Task: estimate the DFT (r2SCAN) result for Ni3ZnGa2 (space group P6/mmm).
Answer: theoretical band gap 0.00 eV

Q: What does hybrid DFT (HSE06) give for ScCa2SbO6 (space group R3)?
A: The theoretical band gap is 5.91 eV.

Q: What does hybrid DFT (HSE06) give for H4F5Cl (space group I4)?
A: The theoretical band gap is 5.25 eV.

Q: What does hybrid DFT (HSE06) give for magnesium cadmium zinc phosphide (MgCdZnP2) (space group P2/m)?
A: The theoretical band gap is 0.99 eV.

Task: estimate the hybrid DFT (HSE06) result for GaAcO3 (space group R-3c).
Answer: theoretical band gap 4.86 eV

Q: What does DFT-LDA give for NbMoIr5Pt intermetallic (space group Amm2)?
A: The theoretical band gap is 0.00 eV.

Task: estimate the hybrid DFT (HSE06) result for Al4Sb2O9 (space group P321).
Answer: theoretical band gap 4.23 eV

Q: What does DFT (r2SCAN) give for potassium terbium copper sulfide (KTb2CuS4) (space group Cmcm) (remark: 4f levels left out)?
A: The theoretical band gap is 1.18 eV.

Task: estimate the HSE06+D3 result for K2(NO2)Cl (space group Pmc21).
Answer: theoretical band gap 4.25 eV

Task: estimate the hybrid DFT (HSE06) result for NaCuTe (space group P4/nmm).
Answer: theoretical band gap 1.64 eV

Q: What does hybrid DFT (HSE06) give for TlK2AsS3 (space group Cm)?
A: The theoretical band gap is 2.80 eV.

Q: What does hybrid DFT (HSE06) give for AcCrO3 (space group Pm-3m)?
A: The theoretical band gap is 4.34 eV.

Q: What does r2SCAN+D4 give for BiAgSeS (space group Cc)?
A: The theoretical band gap is 0.61 eV.

Q: What does GW (G₀W₀@r2SCAN) give for Y2ZnN2S (space group R3m)?
A: The theoretical band gap is 1.94 eV.

Task: estimate the hybrid DFT (HSE06) result for MnCuP2S6 (space group C2).
Answer: theoretical band gap 1.04 eV

Task: estimate the DFT (r2SCAN) result for Mg7Bi intermetallic (space group P-6m2).
Answer: theoretical band gap 0.00 eV